{"formula": "ScTiRu2", "sg": "P4/mmm", "xc": "r2SCAN", "interband part of Im ε(ω) at a photon energy of 0.5 eV": 22, "interband part of Im ε(ω) at a photon energy of 0.75 eV": 15, "interband part of Im ε(ω) at a photon energy of 1 eV": 4.4, "interband part of Im ε(ω) at a photon energy of 1.25 eV": 4.3, "interband part of Im ε(ω) at a photon energy of 1.5 eV": 11, "interband part of Im ε(ω) at a photon energy of 2 eV": 29}
{"formula": "MoPt14Zn", "sg": "P4/mmm", "xc": "r2SCAN", "interband part of Im ε(ω) at a photon energy of 3 eV": 12, "interband part of Im ε(ω) at a photon energy of 5 eV": 5.5}
{"formula": "HoIrSi3", "sg": "I4mm", "xc": "r2SCAN", "interband part of Im ε(ω) at a photon energy of 3 eV": 18, "interband part of Im ε(ω) at a photon energy of 5 eV": 8.1}
{"formula": "ZrPd14Ag", "sg": "P4/mmm", "xc": "r2SCAN", "interband part of Im ε(ω) at a photon energy of 3 eV": 13, "interband part of Im ε(ω) at a photon energy of 5 eV": 5.7}
{"formula": "Cu3Au3Al2", "sg": "Immm", "xc": "r2SCAN", "interband part of Im ε(ω) at a photon energy of 0.5 eV": 67, "interband part of Im ε(ω) at a photon energy of 0.75 eV": 43, "interband part of Im ε(ω) at a photon energy of 1 eV": 36, "interband part of Im ε(ω) at a photon energy of 1.25 eV": 21, "interband part of Im ε(ω) at a photon energy of 1.5 eV": 14, "interband part of Im ε(ω) at a photon energy of 2 eV": 7.4}
{"formula": "LaYNi", "sg": "P21/m", "xc": "r2SCAN", "interband part of Im ε(ω) at a photon energy of 3 eV": 12, "interband part of Im ε(ω) at a photon energy of 5 eV": 5.6}
{"formula": "Y6CuSe3S2", "sg": "C2/m", "xc": "r2SCAN", "interband part of Im ε(ω) at a photon energy of 3 eV": 3.8, "interband part of Im ε(ω) at a photon energy of 5 eV": 5.5}
{"formula": "Sr2Pt2Al", "sg": "C2/c", "xc": "r2SCAN", "interband part of Im ε(ω) at a photon energy of 0.5 eV": 56, "interband part of Im ε(ω) at a photon energy of 0.75 eV": 42, "interband part of Im ε(ω) at a photon energy of 1 eV": 39, "interband part of Im ε(ω) at a photon energy of 1.25 eV": 33, "interband part of Im ε(ω) at a photon energy of 1.5 eV": 21, "interband part of Im ε(ω) at a photon energy of 2 eV": 15}
{"formula": "TiZn2Si", "sg": "P4/mmm", "xc": "r2SCAN", "interband part of Im ε(ω) at a photon energy of 0.5 eV": 22, "interband part of Im ε(ω) at a photon energy of 0.75 eV": 21, "interband part of Im ε(ω) at a photon energy of 1 eV": 15, "interband part of Im ε(ω) at a photon energy of 1.25 eV": 13, "interband part of Im ε(ω) at a photon energy of 1.5 eV": 15, "interband part of Im ε(ω) at a photon energy of 2 eV": 19}
{"formula": "CaYZn2", "sg": "Fm-3m", "xc": "r2SCAN", "interband part of Im ε(ω) at a photon energy of 0.5 eV": 48, "interband part of Im ε(ω) at a photon energy of 0.75 eV": 29, "interband part of Im ε(ω) at a photon energy of 1 eV": 15, "interband part of Im ε(ω) at a photon energy of 1.25 eV": 9.5, "interband part of Im ε(ω) at a photon energy of 1.5 eV": 13, "interband part of Im ε(ω) at a photon energy of 2 eV": 12}
{"formula": "Zn2Ga3Al2", "sg": "Immm", "xc": "r2SCAN", "interband part of Im ε(ω) at a photon energy of 3 eV": 11, "interband part of Im ε(ω) at a photon energy of 5 eV": 2.1}
{"formula": "SrPdSi2", "sg": "Cmcm", "xc": "r2SCAN", "interband part of Im ε(ω) at a photon energy of 3 eV": 9.4, "interband part of Im ε(ω) at a photon energy of 5 eV": 6.4}
{"formula": "Mg4RhGa", "sg": "C2/c", "xc": "r2SCAN", "interband part of Im ε(ω) at a photon energy of 0.5 eV": 126, "interband part of Im ε(ω) at a photon energy of 0.75 eV": 87, "interband part of Im ε(ω) at a photon energy of 1 eV": 59, "interband part of Im ε(ω) at a photon energy of 1.25 eV": 39, "interband part of Im ε(ω) at a photon energy of 1.5 eV": 29, "interband part of Im ε(ω) at a photon energy of 2 eV": 18}
{"formula": "Au7Al", "sg": "Fm-3m", "xc": "r2SCAN", "interband part of Im ε(ω) at a photon energy of 3 eV": 9.6, "interband part of Im ε(ω) at a photon energy of 5 eV": 4.8}
{"formula": "BaSr3Ir", "sg": "Cmcm", "xc": "r²SCAN+rVV10", "interband part of Im ε(ω) at a photon energy of 0.5 eV": 31, "interband part of Im ε(ω) at a photon energy of 0.75 eV": 28, "interband part of Im ε(ω) at a photon energy of 1 eV": 22, "interband part of Im ε(ω) at a photon energy of 1.25 eV": 19, "interband part of Im ε(ω) at a photon energy of 1.5 eV": 12, "interband part of Im ε(ω) at a photon energy of 2 eV": 9.1}
{"formula": "Zr2As", "sg": "P-62m", "xc": "r2SCAN", "interband part of Im ε(ω) at a photon energy of 3 eV": 9.7, "interband part of Im ε(ω) at a photon energy of 5 eV": 8.2}
{"formula": "MgPdCuZn", "sg": "F-43m", "xc": "r2SCAN", "interband part of Im ε(ω) at a photon energy of 0.5 eV": 32, "interband part of Im ε(ω) at a photon energy of 0.75 eV": 7.5, "interband part of Im ε(ω) at a photon energy of 1 eV": 3.4, "interband part of Im ε(ω) at a photon energy of 1.25 eV": 1.8, "interband part of Im ε(ω) at a photon energy of 1.5 eV": 1.1, "interband part of Im ε(ω) at a photon energy of 2 eV": 0.78}
{"formula": "HgGaBr", "sg": "P3m1", "xc": "r²SCAN+rVV10", "interband part of Im ε(ω) at a photon energy of 3 eV": 17, "interband part of Im ε(ω) at a photon energy of 5 eV": 6.1}
{"formula": "La6Co2Ga", "sg": "Immm", "xc": "r2SCAN", "interband part of Im ε(ω) at a photon energy of 3 eV": 15, "interband part of Im ε(ω) at a photon energy of 5 eV": 5.4}
{"formula": "W2Ir2PtB5", "sg": "Imm2", "xc": "r2SCAN", "interband part of Im ε(ω) at a photon energy of 0.5 eV": 63, "interband part of Im ε(ω) at a photon energy of 0.75 eV": 47, "interband part of Im ε(ω) at a photon energy of 1 eV": 36, "interband part of Im ε(ω) at a photon energy of 1.25 eV": 28, "interband part of Im ε(ω) at a photon energy of 1.5 eV": 26, "interband part of Im ε(ω) at a photon energy of 2 eV": 22}
{"formula": "CaMgPb", "sg": "Pnma", "xc": "r2SCAN", "interband part of Im ε(ω) at a photon energy of 0.5 eV": 1.5, "interband part of Im ε(ω) at a photon energy of 0.75 eV": 2.0, "interband part of Im ε(ω) at a photon energy of 1 eV": 2.9, "interband part of Im ε(ω) at a photon energy of 1.25 eV": 7.9, "interband part of Im ε(ω) at a photon energy of 1.5 eV": 17, "interband part of Im ε(ω) at a photon energy of 2 eV": 32}
{"formula": "V4W", "sg": "R-3m", "xc": "r2SCAN", "interband part of Im ε(ω) at a photon energy of 3 eV": 21, "interband part of Im ε(ω) at a photon energy of 5 eV": 13}
{"formula": "Rh3Zn2Sn", "sg": "P-3m1", "xc": "r2SCAN", "interband part of Im ε(ω) at a photon energy of 3 eV": 12, "interband part of Im ε(ω) at a photon energy of 5 eV": 4.7}
{"formula": "CaAgIn4", "sg": "Cmcm", "xc": "r2SCAN", "interband part of Im ε(ω) at a photon energy of 3 eV": 11, "interband part of Im ε(ω) at a photon energy of 5 eV": 3.2}